First-principles data

When tetragonal Co2AlGe in P4/mmm, no. 123 is calculated with r2SCAN meta-GGA, the reflectance at 450 nm is 46 %, the reflectance at 550 nm is 43 %, the reflectance at 633 nm is 39 % and the reflectance at 650 nm is 39 %. When hexagonal Ti6AuSb2 in P-62m, no. 189 is calculated with r2SCAN meta-GGA, the reflectance at 450 nm is 51 %, the reflectance at 550 nm is 49 %, the reflectance at 633 nm is 56 % and the reflectance at 650 nm is 57 %. We ran r2SCAN meta-GGA on monoclinic LaAu2Ga3 in C2/m, no. 12 and found that its reflectance at 450 nm is 54 %, its reflectance at 550 nm is 56 %, its reflectance at 633 nm is 59 % and its reflectance at 650 nm is 59 %. We ran r2SCAN meta-GGA on NbPt8 in I4/mmm and found that its reflectance at 450 nm is 67 %, its reflectance at 550 nm is 64 %, its reflectance at 633 nm is 64 % and its reflectance at 650 nm is 65 %. When orthorhombic VCr2Ir3 in Cmmm, no. 65 is calculated with r2SCAN meta-GGA, the reflectance at 450 nm is 64 %, the reflectance at 550 nm is 64 %, the reflectance at 633 nm is 64 % and the reflectance at 650 nm is 63 %. We ran r2SCAN meta-GGA on Zr3PdPt2ZnGa2 in Amm2 and found that its reflectance at 450 nm is 52 %, its reflectance at 550 nm is 55 %, its reflectance at 633 nm is 56 % and its reflectance at 650 nm is 55 %. When orthorhombic ScPtGa2 in Cmcm, no. 63 is calculated with r2SCAN meta-GGA, the reflectance at 450 nm is 50 %, the reflectance at 550 nm is 52 %, the reflectance at 633 nm is 55 % and the reflectance at 650 nm is 55 %. We ran r2SCAN meta-GGA on Ti8ON7 in Fm-3m and found that its reflectance at 450 nm is 49 %, its reflectance at 550 nm is 72 %, its reflectance at 633 nm is 79 % and its reflectance at 650 nm is 80 %. We ran r2SCAN meta-GGA on hexagonal ScAuGa in P-6m2, no. 187 and found that its reflectance at 450 nm is 40 %, its reflectance at 550 nm is 52 %, its reflectance at 633 nm is 55 % and its reflectance at 650 nm is 55 %. When orthorhombic Mg5Rh6Sn in Cmmm, no. 65 is calculated with r2SCAN meta-GGA, the reflectance at 450 nm is 51 %, the reflectance at 550 nm is 53 %, the reflectance at 633 nm is 57 % and the reflectance at 650 nm is 57 %. We ran r2SCAN meta-GGA on tetragonal Mg2Rh5SiB2 in P4/mbm, no. 127 and found that its reflectance at 450 nm is 41 %, its reflectance at 550 nm is 48 %, its reflectance at 633 nm is 47 % and its reflectance at 650 nm is 47 %. When tetragonal CaZn6Si2 in P4/mmm, no. 123 is calculated with r2SCAN meta-GGA, the reflectance at 450 nm is 63 %, the reflectance at 550 nm is 62 %, the reflectance at 633 nm is 64 % and the reflectance at 650 nm is 64 %. We ran r2SCAN meta-GGA on rhombohedral DyNi12B6 in R-3m, no. 166 and found that its reflectance at 450 nm is 47 %, its reflectance at 550 nm is 54 %, its reflectance at 633 nm is 58 % and its reflectance at 650 nm is 59 %. We ran r2SCAN meta-GGA on Pd5Al2Si in Pbam and found that its reflectance at 450 nm is 48 %, its reflectance at 550 nm is 51 %, its reflectance at 633 nm is 54 % and its reflectance at 650 nm is 56 %. When tetragonal Hf2CoB2 in P4/mbm, no. 127 is calculated with r2SCAN meta-GGA, the reflectance at 450 nm is 47 %, the reflectance at 550 nm is 44 %, the reflectance at 633 nm is 44 % and the reflectance at 650 nm is 44 %. We ran r2SCAN meta-GGA on tetragonal Ag6GaAl in P4/mmm, no. 123 and found that its reflectance at 450 nm is 71 %, its reflectance at 550 nm is 83 %, its reflectance at 633 nm is 85 % and its reflectance at 650 nm is 86 %.